DFT results

near-interface O vacancy in SiO2/GaN(1-100), 1.4 Å deep in the a-SiO2 layer measured from interface 2, bonded to 2 Si
functional: HSE06 hybrid DFT
remark: one site in one model
total spin magnetization in charge state +2: 0.00 Bohr magnetons
R_min(Si-Si) across the vacancy (charge +2): 4.52 Å

amorphous InGaZnO4, H atom (neighbours Zn at 1.97 Å (which has 4 O); nearest O at 2.06 and 2.45 Å) with the most spin in its sphere at interstitial H (charge 0; as H on metal; nearest metals Zn at 2.0 Å, Ga at 2.5 Å, Zn at 2.6 Å, Ga at 2.8 Å and Ga at 3.2 Å)
functional: HSE06 on r²SCAN geometries
remark: a learned potential made the glass; the structure isn't a minimum in HSE06; this form is never the stable one in HSE06
isotropic ¹H HFCC: 1142 MHz
A_min(¹H) (hyperfine principal value of smallest magnitude): 1136 MHz
A_mid(¹H) (hyperfine principal value of intermediate magnitude): 1143 MHz
largest-magnitude eigenvalue of the ¹H hyperfine matrix: 1146 MHz

bond-switching model of amorphous SiO2 at normal density, one CO2 molecule
functional: rev-vdW-DF2 on r²SCAN+rVV10 geometries
remark: not checked against measurements; the glass is a bond-switching model
dissolution energy at the most favourable site (referenced to the free gas, negative for binding, 5-cell median): -0.41 eV

gaseous RuBr3, name: ruthenium tribromide
functional: CCSD(T)//ωB97X-D3(BJ)
remark: not checked against measurements
VIE: 9.13 eV
vertical electron affinity (VEA): 3.17 eV
electron affinity (adiabatic): 3.86 eV
vertical photodetachment energy of the anion: 4.14 eV

the aqueous cleavage of the Ge-Ge bond of Ge(SiH3)2(OH)-GeH3 (a cluster model of SiGe) by F⁻, 3 further explicit waters, etchant at 1 mol/L, direct path with no adduct
functional: ωB97M-V/SMD//B3LYP-D4
remark: this method missed its lab check; the change with temperature is unreliable; ωB97M-V's barriers for Ge and SiGe are far above those from measured etch rates
activation free energy at 80 °C (largest rise from the reactants or any earlier minimum): 141.1 kJ/mol
lg(k/s⁻¹) per bond from Eyring theory at 80 °C and c(etchant) = 1 mol/L: -8.0

Pca2_1 HfO2 (111) slab in vacuum (4 cation layers), polar c axis, OH⁻ groups added to the positive face and H⁺ ions to the negative face, 1 of each per 45 Å² surface cell
functional: r²SCAN+rVV10
remark: not checked against measurements
surface energy per unit area (mean of both faces, relative to the crystal and free H2O at 0 K): 1.28 J m⁻²
excess energy over the bulk monoclinic (P21/c) polymorph and free H2O molecules at 0 K: 493.8 meV per cation
bulk energy of the parent phase with respect to monoclinic P21/c bulk: 44.8 meV per cation
E(products) − E(reactants) per pair of charges put on the faces when the bare slab takes up H2O: -2.477 eV

clean Ag(111), surface Ag atom (bonded to 12 Ag; 2.3 Å below the surface's top heavy atom; one of 16 alike)
functional: r²SCAN ΔSCF on r²SCAN+rVV10 geometries
BE(Ag 3d5/2) relative to the Fermi edge with single-line experimental calibration: 368.39 eV
EB(Ag 3d5/2) − EB(substrate Ag 3d5/2): 0.07 eV
initial-state contribution to the Ag 3d5/2 core-level shift relative to the substrate peak: 0.01 eV
Ag 3d5/2 final-state shift vs. the substrate line: 0.06 eV

H2S on clean Cu2O(111), molecularly adsorbed at 0.81 per nm²
functional: RPA+rSE@PBEsol//r²SCAN+rVV10
remark: distant slab atoms move, so it may depend on the cell's size; the surface is metastable, as it has a lower form
binding energy to the surface (negative if bound): -1.52 eV

gas-phase dissociative ionization e⁻ + Hf(OMe)3(SMe) → Hf(OMe)2(SMe) + OCH3⁺ (rearranged) + 2 e⁻
functional: ωB97M-V//ωB97X-D3(BJ)
remark: not checked against measurements
thermodynamic threshold (T = 0 K): 12.37 eV

V_Ge center in the near-interface region of SiO2-on-Si0.75Ge0.25(001) with Si0.75Ge0.25 strained in plane to Si, depth in Si0.75Ge0.25 = 6.3 Å relative to interface 1, first-shell neighbours 1×Ge, 3×Si
functional: HSE06 hybrid DFT
remark: one site in one model; one charge is only metastable; a nearby site is lower; a lower state of another sort isn't counted; this method missed its lab check
+1/0 trap level above the Si0.75Ge0.25 valence band edge: -0.06 eV
thermodynamic transition level (+1/0), energy below the conduction band edge of Si0.75Ge0.25: 0.98 eV
Fermi level above the amorphous SiO2 VBM at which charge states +1 and 0 have equal formation energy: 3.66 eV
trap depth below the conduction band of amorphous SiO2, +1/0 transition: 3.81 eV

loss of Cl⁻ from WF2Cl3 on gas-phase electron attachment to leave neutral WF2Cl2
functional: PBE0-D3(BJ)//ωB97X-D3(BJ)
remark: not checked against measurements
thermodynamic threshold (T = 0 K): -0.13 eV

amorphous Si3N4 film surface with NH2 and NH site densities of 4.3 and 4.3 nm⁻², respectively, reaction [C4H10N]H* + Ru(EtCp)2 → [C4H10N]Ru(EtCp)* + EtCpH (Ru(EtCp)2 = bis(ethylcyclopentadienyl)ruthenium) at a full inhibitor layer of butylamine (bound by BuNH2 → C4H11N*; 1.7 per nm²), 1.16 nm² supercell, gas pressure 10 Pa
functional: transition-state theory on optB88-vdW//r²SCAN+rVV10
remark: not checked against measurements; a spectator ligand has slipped on or left its metal; an unconfirmed saddle; its edge-sharing tetrahedra may be unusually reactive; one patch of a glass that a learned potential made; other bonds change too; the slab has a lower form; with estimated vibrations
base-10 logarithm of the unimolecular rate constant from the adsorbed state in s⁻¹ at 250 °C: -18.9

H elimination from adsorbed cyclo[CH2CH2CH2CHCH] to adsorbed cyclo[CH2CH2CHCHCH] plus adsorbed H on the Si-terminated CoSi2(111) surface
functional: RPBE//rev-vdW-DF2
remark: the reactant is unbound in this method, so this means little
reaction barrier measured from the adsorbed reactant: 0.78 eV

CO2 adsorbed on Rh(111) precovered with 9.9 O per nm², 1.01 nm² cell
functional: r²SCAN+rVV10//rev-vdW-DF2
remark: the same calculation in rev-vdW-DF2 missed its lab check on clean surfaces; the search may have missed a lower arrangement of the layer; the slab's lower magnetic state isn't used
ΔE_ads (negative for stable adsorption): -0.30 eV
weakening of adsorption relative to the clean surface (positive if weaker): -0.03 eV

the gas-phase dissociative ionization e⁻ + Ta(OMe)2 → Ta(OMe)⁺ + OCH3 + 2 e⁻
functional: CCSD(T)//ωB97X-D3(BJ)
remark: not checked against measurements; a ground state's spin is unsure
thermodynamic threshold (T = 0 K): 12.11 eV

Ru [P6_3/mmc], interstitial O diffusion, ∥ [001] (fastest axis), P_H2O = P_H2 = 1 bar, dilute behavior assumed, formation of compound phases excluded
functional: RPBE + harmonic transition-state theory on rescaled r²SCAN geometries and vibrations
remark: the same calculation in r2SCAN missed its lab check on diffusivities; reaching this path from the most stable site may cost more
log10 permeability in atoms/(m·s) at 100 °C: -44.2
log10 permeability in atoms/(m·s) at 400 °C: -15.5
log10 permeability in atoms/(m·s) at 800 °C: -2.1

attack of OH⁻, accompanied by N(CH3)4⁺, that cleaves the Si–Ge bond of Si(GeH3)(OH)2-GeH3 (a molecular model of SiGe) in water, associative reaction path, 1 M etchant as a preformed complex, 3 added explicit waters
functional: r²SCAN-D4/SMD//B3LYP-D4
remark: this method missed its lab check
free energy of the product complex with respect to the isolated reactants at 25 °C: -114.2 kJ/mol

dissociation of Al(N(CH3)2)3I* into Al(N(CH3)2)3* and I* on Al/Sc-terminated Al3Sc(111)
functional: harmonic transition-state theory on rev-vdW-DF2
remark: this method missed its lab check on barriers
log10 of the forward rate constant in s⁻¹ at 200 °C: 10.9
log10 of the forward rate constant in s⁻¹ at 300 °C: 11.5
log10 of the forward rate constant in s⁻¹ at 400 °C: 12.0
log10 of the reverse reaction rate per site in s⁻¹ at unit coverages and 300 °C: 5.6

amorphous Al2O3 with 7.2 OH per nm², MoOCl4 adsorbed on a full inhibitor layer of (dimethylamino)trimethylsilane (bound by SiMe3(NMe2) + H* → SiC3H9* + C2H7N; 2.7 per nm²), less one molecule per cell,, 1.11 nm² cell, gas at 10 Pa
functional: transition-state theory on r²SCAN+rVV10
remark: not checked against measurements; one patch of a glass that a learned potential made; the slab has a lower form; with estimated vibrations
log₁₀ of the equilibrium fractional surface coverage of the undissociated molecule at 400 °C, reactions excluded: -7.3

oxygen-vacancy–chlorine complex near the interface of an amorphous SiO2 film on amorphous InGaZnO4, a-SiO2 side of interface 1, d = 1.6 Å
functional: r2SCAN meta-GGA
remark: one site in one model; a nearby site is lower; a lower state of another sort isn't counted; includes a wider rearrangement of the stack; not checked against measurements
binding energy with respect to atomic Cl (positive = exothermic binding), q = +1 → +1: 5.99 eV

dissociation of adsorbed Mo(cyclo[CCHCHCHCHCH]) into Mo* and cyclo[CCHCHCHCHCH]* on Mo(111)
functional: optB88-vdW//rev-vdW-DF2
remark: this method puts whole depositions too far uphill
reaction energy relative to isolated adsorbed species, without coadsorbate interactions: 0.70 eV

bare (001) face of tetragonal-phase SrTiO3, terminated by a SrO plane, etch step *Sr + *OH + HBr(g) → *Sr-Br + H2O(g) (HBr turning OH into H2O, with its Br going to Sr; once the site has reacted with 1 HBr), A = 1.21 nm² per surface cell
functional: RPBE//r²SCAN+rVV10
remark: not checked against measurements; other bonds change too
minimum ΔE_rxn over the sites sampled (separated reactants → separated products): -1.15 eV

Mo(NH)Cl2 adsorbed on the Mo/N-terminated (001) surface of β-Mo2N
functional: r²SCAN+rVV10//rev-vdW-DF2
remark: the same calculation in rev-vdW-DF2 missed its lab check
reaction energy to form it from solid molybdenum and gaseous HCl, NH3 and H2: -3.61 eV

Zn(C2H5)(acac)* on Ir(111), acac: acetylacetonate
functional: detailed balance with unit sticking on rev-vdW-DF2
remark: this method missed its lab check on binding energies
desorption rate constant at 200 °C, log10(k/s⁻¹): -6.4
desorption rate constant at 300 °C, log10(k/s⁻¹): -1.7
desorption rate constant at 400 °C, log10(k/s⁻¹): 1.6

single-layer MoS2 with 5.7 adsorbed H atoms per nm², removal of one surface atom as SH(g), A = 1.40 nm² per surface cell
functional: r²SCAN+rVV10
remark: not checked against measurements; an upper bound; this coverage is unstable against its neighbours, or a lower structure was missed
energy required for removal at the least strongly held site found, any ligands being taken from the surface: 0.48 eV

CH3CH2CH3* dissociation to CH3CH2CH2* + H* at the (111) surface of copper
functional: optB88-vdW//rev-vdW-DF2
remark: the same calculation in rev-vdW-DF2 missed its lab check
reaction barrier measured from the adsorbed reactant: 1.58 eV
energy of the activated complex relative to the reactant in the gas phase: 1.20 eV

isolated neutral Be–Cu diatomic system, μ < 0 if Cu is δ−, lowest-energy electronic solution found
functional: scalar-relativistic r²SCAN
dipole moment at R = 0.1 Å: -0.04 D
dipole moment at R = 0.125 Å: 0.10 D
dipole moment at R = 0.15 Å: 0.24 D
dipole moment at R = 0.2 Å: 0.32 D
dipole moment at R = 0.25 Å: 0.19 D
dipole moment at R = 0.3 Å: -0.02 D

amorphous Ta2O5 surface bearing 4.7 OH groups per nm², reaction O-H* + Mo(C6H6)2 → O-Mo(C6H6)(C6H6·H)*, slab cell with a surface area of 1.27 nm²
functional: r²SCAN+rVV10
remark: not checked against measurements; a structure isn't fully relaxed; one patch of a glass that a learned potential made; the slab has a lower form
final-state energy with products adsorbed, relative to reactants at infinite separation: -1.23 eV

otherwise hydrogen-terminated Si(110) surface, band of the rock of GeH3 bonded to Ge (2 modes per cell) at the reacting site before the step GeH3* → GeH* + H2(g) (at two bonded surface atoms (Ge-GeH3 and Ge-H)), A_cell = 1.3 nm²
functional: r²SCAN+rVV10
lowest harmonic frequency in the band: 466 1/cm
ω_harm (highest mode of the band): 477 1/cm

O vacancy capturing one H in amorphous In-Zn-O (In:Zn = 2:1), defect charge -1, H bridging two In at 1.74 and 2.30 Å, H to nearest O 2.74 Å
functional: r2SCAN meta-GGA
remark: a learned potential made the glass; this method's wavenumbers just missed their lab check
highest-frequency H vibrational mode (harmonic): 1687 1/cm
QB(H): -0.38 e

gas-phase reaction Si(CH3)3(N(CH3)2) + cyclo[CH2SiH2CH2SiH2] → Si(CH3)3(CH2SiH2CH2SiH2N(CH3)2), second reactant: a molecular model of a carbosilane ring of two Si; surface modeled: a low-k organosilicate
functional: ωB97M-V//ωB97X-D3(BJ)
κ_Eckart (highest TS, 100 °C): 1
κ_Eckart (highest TS, 200 °C): 1
κ_Eckart (highest TS, 300 °C): 1
κ_Eckart (highest TS, 400 °C): 1

electron-induced ion-pair dissociation of gaseous Ge(GeH3)Cl3 into GeH3⁺ and GeCl3⁻
functional: B2GP-PLYP-D3(BJ)//ωB97X-D3(BJ)
remark: not checked against measurements
thermodynamic threshold (T = 0 K): 7.06 eV